First-principles data

Within ωB97M-V/SMD//B3LYP-D4, the aqueous cleavage of the Si-O bond of Si(OH)3-OSO2OH (a cluster model of SiO2 in sulfuric acid) by acid hydrolysis with H3O⁺ (3 further explicit waters, etchant at 1 mol/L, associative path) (remark: this method missed its lab check; probably too high, as the hydronium must stay beside the bond) is found to have a ΔG‡ at 25 °C (maximum rise in G from the reactants or any prior minimum) of 32.9 kJ/mol, a log₁₀(k_TST/s⁻¹) per bond (25 °C, [etchant] = 1 M) of 7.0 and a per-bond log_10(k_TST/L mol⁻¹ s⁻¹) at 25 °C in the dilute limit of 7.0. An O atom (neighbours In at 2.03 Å (which has 4 O), In at 2.12 Å (5 O), In at 2.25 Å (5 O), In at 2.30 Å (6 O); 1.85 Å from the defect) at an O vacancy (charge +2; the missing O was bonded to 2 In and 1 Zn; nearest metals In at 2.3 Å, In at 2.4 Å, Zn at 2.8 Å, In at 2.8 Å and In at 3.1 Å) in non-crystalline In–Ga–Zn oxide with [In]:[Ga]:[Zn] = 2:1:2 was studied in LAK ΔSCF on r2SCAN geometries (remark: not checked against measurements; a learned potential made the glass; without the cell's charged background, about 0.2 eV higher per unit of positive charge), where its core-electron binding energy shift ΔCEBE of O 1s from the O mean in the defect-free film equals 0.70 eV. Within r2SCAN+rVV10, a 5-atom Ni cluster on bare β-Mo2N(001) (lowest form found, unreacted with the surface) (remark: this method missed its lab check; rests on an intact structure that is metastable against reacting with the surface; the slab's magnetism may be an artefact; the flat form isn't level) is found to have a splitting energy into 3-atom + 2-atom adsorbed clusters of 0.57 eV. the reaction CoCp(CO)* → Co(CO)* + (Cp)* on Al/Co-terminated CoAl(110) was studied in rev-vdW-DF2 (remark: DFT didn't follow the whole path), where its TS Co···C distance (bond cleavage) equals 3.09 Å, its absolute value of the transition-state imaginary frequency, frozen slab equals 73 1/cm, its total net Bader charge of the adsorbed species in the TS geometry equals -1.70 e and its ΔE_ZPE‡ for the forward reaction equals -0.11 eV.